Calculated properties

compound	case	method	remark	0 K thermochemical threshold energy [eV]
the gas-phase dissociative electron attachment e⁻ + Hdmae → NMe2 + CH2CH2OH⁻	parent molecule: 2-dimethylaminoethanol	ωB97M-V//ωB97X-D3(BJ)	not checked against measurements	2.75
electron-impact ion-pair formation from gas-phase Au(CO) giving CO⁺ + Au⁻	-	CCSD(T)//ωB97X-D3(BJ)	not checked against measurements	12.26
dissociative electron attachment to gas-phase AlClI yielding Cl⁻ and AlI	-	ωB97M-V//ωB97X-D3(BJ)	not checked against measurements	-0.64
the gas-phase ion-pair formation e⁻ + AlMe2(SMe) → AlMe(SMe)⁺ + CH3⁻ + e⁻	-	B2GP-PLYP-D3(BJ)//ωB97X-D3(BJ)	not checked against measurements	9.90
gas-phase dissociative ionization e⁻ + BBr3(thf) → BBr3⁺ + THF + 2 e⁻	thf: tetrahydrofuran	ωB97M-V//ωB97X-D3(BJ)	not checked against measurements	11.25
AsF2⁻ + O dissociation channel of electron attachment to an isolated AsOF2 molecule	-	B2GP-PLYP-D3(BJ)//ωB97X-D3(BJ)	not checked against measurements	2.10
electron-impact cracking of SbH2(SiH3) gas to SbH2⁺ + SiH3 + 2e⁻	-	CCSD(T)//ωB97X-D3(BJ)	not checked against measurements	11.00
gas-phase dissociative electron attachment e⁻ + SnMe3(NH2) → SnMe2(NH2) + CH3⁻	-	PBE0-D3(BJ)//ωB97X-D3(BJ)	not checked against measurements	2.83
the gas-phase dissociative ionization e⁻ + Mo(MeCp)(CO)2(NO) → Mo(MeCp)(CO)2 + NO⁺ + 2 e⁻	-	ωB97M-V//ωB97X-D3(BJ)	not checked against measurements; far from the other functionals	12.44
the gas-phase dissociative electron attachment e⁻ + Ni(NH3) → Ni⁻ + NH3	-	CCSD(T)//ωB97X-D3(BJ)	not checked against measurements; a ground state's spin is unsure	-0.38
the gas-phase dissociative ionization e⁻ + SiCl2(NH3) → SiCl(NH3) + Cl⁺ + 2 e⁻	-	B2GP-PLYP-D3(BJ)//ωB97X-D3(BJ)	not checked against measurements	17.29
gas-phase ion-pair formation e⁻ + LaCl2(NHMe) → LaCl(NHMe)⁺ + Cl⁻ + e⁻	-	PBE0-D3(BJ)//ωB97X-D3(BJ)	not checked against measurements	7.08